{"compound": "AlGa4P5", "space_group": "Imm2, no. 44", "method": "r²SCAN-L", "remark": "doubtful: it includes the strain energy of another functional's geometry", "energy of formation [eV per atom]": -0.55}
{"compound": "In2GeF4", "space_group": "I4/mmm, no. 139", "method": "DFT (LDA)", "elastic constant C13 [GPa]": 27.10, "elastic constant C33 [GPa]": 53.76, "elastic constant C44 [GPa]": 21.40, "Poisson's ratio (Hill average)": 0.299, "longitudinal speed of sound in a polycrystal [km/s]": 3.584, "transverse speed of sound in a polycrystal [km/s]": 1.918}
{"compound": "SnGa2In", "space_group": "Fm-3m, no. 225", "method": "DFT-r2SCAN", "mean Fermi velocity [10⁵ m/s]": 13.34, "Drude plasma energy (mean over directions) [eV]": 10.68, "resistivity times mean free path, ρλ (mean over directions) [10⁻¹⁶ Ω m²]": 6.687}
{"compound": "NbZrSb", "space_group": "I4/mmm, no. 139", "system": "ε_biax = -2% in the (100) plane", "method": "PET-MAD-S 1.6 (machine-learned potential)", "lowest optical phonon at the zone centre (negative if imaginary) [cm⁻¹]": 75.03}
{"compound": "MoZn3O6", "space_group": "R3, no. 146", "system": "ε_biax = +1% in the (0001) plane", "method": "DFT-PBEsol", "remark": "without LO-TO splitting", "top optical phonon [cm⁻¹]": 786}
{"compound": "Si2S3", "space_group": "R-3m, no. 166", "method": "BEEF-vdW", "volume [Å³ per atom]": 18.4}
{"compound": "GaMoY", "space_group": "P4/nmm, no. 129", "method": "DFT (LDA)", "density of states within about 0.2 eV of the Fermi level [states/eV per atom]": 1.089, "largest spin moment on one atom [μB]": 0.000}
{"compound": "CoIr3Sb4Te4", "space_group": "R3", "system": "+2.4% biaxial strain in the (0001) plane, other dimensions held", "method": "PET-OMat-S (machine-learned potential)", "energy relative to the unstrained cell [meV/atom]": 20.02, "mean in-plane stress, positive in tension [GPa]": 5.650}